Simulation summary

[HSE06 on r2SCAN geometries] amorphous In2O3, In atom (bonded to 5 O; 2.69 Å from the defect) at interstitial H (charge +1; as a hydroxyl; nearest metals In at 2.5 Å, In at 2.5 Å, In at 2.7 Å, In at 2.8 Å and In at 2.9 Å) (remark: such values missed their lab check, which had only other elements; a learned potential made the glass; the sign means little, as η is near 1): ¹¹⁵In NQCC (C_Q) = 135 MHz
[r2SCAN+rVV10] a shorted capacitor of wurtzite Al0.67Sc0.33N (0001) between Al(111) electrodes, 8 cation planes thick, ordered alloy with zigzag chains of the rarer cation, fcc Al strained to fit the film, abrupt single-domain model, with 1/3 H added for each outermost cation at its top interface, polarized away from the top interface, planes counted from the interface that the polarization points away from (remark: not checked against measurements; an electrode reconstructed): cation–anion polar displacement along the film normal in cation plane 1 = 0.48 Å, cation–anion polar displacement along the film normal in cation plane 2 = 0.51 Å, cation–anion polar displacement along the film normal in cation plane 3 = 0.52 Å, cation–anion polar displacement along the film normal in cation plane 4 = 0.51 Å, cation–anion polar displacement along the film normal in cation plane 5 = 0.51 Å, cation–anion polar displacement along the film normal in cation plane 6 = 0.51 Å
[PBEsol + defect scattering theory] zirconium disilicide (ZrSi₂) [Cmcm], Co_{Si}, Si 4c site with nearest-neighbor Si at 2.60 Å (remark: not checked against measurements; it's magnetic in only some functionals): average residual resistivity per at.% over crystal directions, dilute limit = 57.0 μΩ cm per at.%
[HSE06 on r2SCAN+rVV10 geometries] m-Hf₀.₅Zr₀.₅O₂ (001) slab in vacuum (P21/c, 6 cation layers), 1 × (2 N replacing 3 O) per 27 Å² on each of the two faces, Hf planes alternating with Zr planes (remark: not checked against measurements; the k-mesh can miss a band edge): depth of the valence band maximum below the higher of the two surface vacuum levels = 7.10 eV, ionization energy (IE) on the side with the lower vacuum energy = 7.00 eV, depth of the conduction band minimum below the higher of the two surface vacuum levels = 3.10 eV, electron affinity (E_vac − EC), lower-E_vac surface = 2.99 eV, calculated electronic band gap (counting any surface states) = 4.01 eV
[r2SCAN-D4//ωB97X-D3(BJ)] gas-phase ion-pair formation e⁻ + C5Me5H → C5Me5⁺ + H⁻ + e⁻, parent molecule: pentamethylcyclopentadiene (remark: not checked against measurements): thermodynamic energy threshold E_thr at 0 K = 8.98 eV
[HSE06 on r2SCAN geometries] amorphous In-Ga-Zn-O (In:Ga:Zn = 1:2:1), In atom (neighbours O at 2.05, 2.09, 2.13, 2.19, 2.23 and 2.59 Å; nearest metal Ga at 2.79 Å; 4.06 Å from the defect) at interstitial H (charge 0; as H on metal; nearest metals Zn at 1.7 Å, Ga at 2.3 Å, Ga at 2.6 Å, Ga at 2.9 Å and Ga at 3.0 Å) (remark: a learned potential made the glass; this form is never the stable one in HSE06): s-projected atomic spin population (PAW sphere) = -0.001 electrons, atomic p spin population (PAW sphere) = 0.001 electrons, d component of the site-projected spin magnetisation (PAW sphere) = 0.001 electrons
[rev-vdW-DF2] WCl5 adsorbed on TiN(111), with a full layer of O in the places of the next N, coverage 1.08 per nm², reacted: split into WCl4 (unbound) and Cl (on Ti), 1 W-Cl bond opened (remark: not checked against measurements; an idealized termination; other products may be lower): reactive chemisorption energy, gas-phase reference (negative = exothermic) = -0.74 eV
[TASK on r2SCAN geometries] GaAs (F-43m) with Al on 6.25% of the Ga sites (1.4×10²¹ cm⁻³), periodic array of neutral dopants, at the undoped r2SCAN lattice, no spin-orbit coupling (remark: not checked against measurements): conduction-band velocity normalised to the undoped value, after correction for supercell folding, at the energy to which one electron per dopant would fill the band = 0.99, Bloch spectral weight of the unfolded CB where EF would lie if each dopant donated one electron = 97 %, Al-projected weight of the conduction band at the EF expected for one electron per dopant = 1.5 %, projection of the pristine host conduction band onto the atom the dopant replaces, at the Fermi energy assuming one electron per dopant = 3.9 %
[HSE06] Ag_Pt defect in a free-standing 1T-PtSe₂ monolayer (remark: depends on the cell's size; such values missed their lab check): trap level Et − Ev (−1/−2) = 2.25 eV, trap depth Ec − Et (−1/−2) = -0.27 eV, ε(-1/-2) vs. vacuum = -3.88 eV
[LAK on r2SCAN geometries] amorphous InGaZnO₄, O vacancy holding one H (charge 0; as H on metal; the missing O was bonded to 2 In and 1 Ga; nearest metals Ga at 2.1 Å, Ga at 2.3 Å, In at 2.5 Å, In at 2.7 Å and In at 3.4 Å) (remark: not checked against measurements; a learned potential made the glass; it may ionize in a larger cell; this form is never the stable one in HSE06): standard deviation of the full EPR spectrum due to In, Ga and H hyperfine splittings = 699.5 mT, root-mean-square width of the entire electron spin resonance spectrum arising from indium, gallium and hydrogen hyperfine interactions (neglecting the nucleus that broadens it most) = 27.8 mT, spin delocalization (participation ratio, fraction of the ~170-atom cell) = 0.032
[r2SCAN+rVV10] polar orthorhombic (Pca21) Hf0.5Zr0.5O2 with Sc on 6.25% of the cation sites and compensating vacancies on 1.56% of the O sites, (111) film at -3% biaxial strain, one quasi-random Hf15Zr15Sc2O63 cell, single domain, axis 1 the long one and 3 along the polarization as counted from fluorite: frozen-ion piezoelectric constant e33 = 0.62 C/m², internal-strain contribution to the piezoelectric constant e33 = -2.71 C/m², C33 at fixed internal atomic coordinates = 472 GPa
[r2SCAN+rVV10//rev-vdW-DF2] AlCl overlayer on Co(0001), cell cross-section 0.85 nm^2 (remark: not checked against measurements): average binding energy per adsorbate at 1.2 per nm², with negative meaning bound = -3.07 eV
[ωB97M-V//r2SCAN+rVV10] amorphous WO₃ with 4.1 OH/nm² (model of the native oxide on W), inhibitor layer of ethanol (bound by EtOH + OH* → C2H5O* + H2O), simulation cell cross-section 1.46 nm² (remark: r2SCAN+rVV10 missed its lab check on layers' densities and losses; another form might fill its gaps; one patch of a glass that a learned potential made; this layer may not form): number of molecules per unit area at saturation (until sites run out or further molecules gain over 0.5 eV less than the first) = 3.4 molecules per nm²
[transition-state theory on r2SCAN+rVV10] amorphous organosilicate dielectric (SiCOH) averaging 0.67 methyl groups per silicon atom (simulated as Si₂₇C₁₈O₄₅H₅₄), one N2 molecule, at the bottleneck in one periodic cell, closest contact 2.57 Å between N of the gas and H of the glass, opening centred 2.03 Å from the nearest atom of the undisturbed structure (remark: not checked against measurements; the glass is a bond-switching model; what the saddle joins is unconfirmed; one of the path's saddles is unconfirmed, so the barrier may be too low; the top is approximate, as no saddle converged; uncertain by an order of magnitude or more; a real film may be far more permeable): log10 of that cell's dilute-gas permeability in mol/(m s Pa) at 25 °C = -15.4, log10 of that cell's dilute-gas permeability in mol/(m s Pa) at 200 °C = -14.9, log10 of that cell's dilute-gas permeability in mol/(m s Pa) at 400 °C = -14.5
[r2SCAN-D4//ωB97X-D3(BJ)] dissociative attachment reaction e⁻ + [TaCl₅]2(g) → TaCl₅⁻(g) + TaCl₅(g) (remark: not checked against measurements): thermodynamic energy threshold E_thr at 0 K = -1.73 eV
[PBE0-D3(BJ)/SMD//B3LYP-D4] the aqueous cleavage of the Si-Si bond of Si(SiH3)F2-SiH3 (a cluster model of silicon) by HF, 3 further explicit waters, etchant at 1 mol/L, associative path (remark: this method missed its lab check): free energy of activation ΔG_act (25 °C, max. rise from reactants or any prior minimum) = 78.1 kJ/mol, log10(k_Eyring/s⁻¹) per bond at 25 °C with 1 mol/L etchant = -0.9